Compound & Space group & Functional & Result \\
\hline
tungsten cobalt boride (WCoB) & P2_1/m & r2SCAN & per-atom electron population of the occupied W(5d) states 4.9; barycentre of the filled part of the W 5d band referenced to the Fermi energy -3.92 eV; per-atom electron population of the occupied Co(3d) states 7.8; barycentre of the filled part of the Co 3d band referenced to the Fermi energy -2.50 eV; per-atom electron population of the occupied B(2p) states 2.7; barycentre of the filled part of the B 2p band referenced to the Fermi energy -4.73 eV \\
Sr2Ag4Zn3In & P-4m2 & r2SCAN & per-atom electron population of the occupied In(5p) states 3.0; barycentre of the filled part of the In 5p band referenced to the Fermi energy -2.39 eV \\
copper cobalt fluoride (CuCoF7) & Imma & r2SCAN+U & per-atom electron population of the occupied Cu(3d) states 8.7; Cu 3d-band center vs. VBM (occupied states) -3.34 eV; per-atom electron population of the occupied Co(3d) states 6.6; Co 3d-band center vs. VBM (occupied states) -4.57 eV; per-atom electron population of the occupied F(2p) states 5.5; F 2p-band center vs. VBM (occupied states) -2.32 eV \\
Y3Ru4Ga4 intermetallic & I-43m & r2SCAN & per-atom electron population of the occupied Ga(4p) states 2.2; barycentre of the filled part of the Ga 4p band referenced to the Fermi energy -2.68 eV \\
Pd3Au3Al intermetallic & Cmmm & r2SCAN & per-atom electron population of the occupied Pd(4d) states 9.4; barycentre of the filled part of the Pd 4d band referenced to the Fermi energy -2.83 eV; per-atom electron population of the occupied Au(5d) states 9.7; barycentre of the filled part of the Au 5d band referenced to the Fermi energy -4.06 eV; per-atom electron population of the occupied Al(3p) states 2.0; barycentre of the filled part of the Al 3p band referenced to the Fermi energy -4.12 eV \\
K3Zn2Cl2F5 & I4/mmm & r2SCAN & per-atom electron population of the occupied K(3p) states 6.0; K 3p-band center vs. VBM (occupied states) -10.60 eV; per-atom electron population of the occupied Zn(3d) states 10; Zn 3d-band center vs. VBM (occupied states) -3.66 eV; per-atom electron population of the occupied Cl(3p) states 5.7; Cl 3p-band center vs. VBM (occupied states) -0.85 eV \\
MnH2Te2 & C2/m & r2SCAN+rVV10 & per-atom electron population of the occupied Mn(3d) states 5.5; barycentre of the filled part of the Mn 3d band referenced to the Fermi energy -3.52 eV; per-atom electron population of the occupied H(1s) states 1.0; barycentre of the filled part of the H 1s band referenced to the Fermi energy -6.12 eV; per-atom electron population of the occupied Te(5s) states 1.9; barycentre of the filled part of the Te 5s band referenced to the Fermi energy -11.34 eV \\
WMoBeB & Amm2 & r2SCAN & per-atom electron population of the occupied W(5d) states 4.8; barycentre of the filled part of the W 5d band referenced to the Fermi energy -3.70 eV; per-atom electron population of the occupied Mo(4d) states 5.2; barycentre of the filled part of the Mo 4d band referenced to the Fermi energy -3.33 eV; per-atom electron population of the occupied B(2p) states 2.5; barycentre of the filled part of the B 2p band referenced to the Fermi energy -4.71 eV \\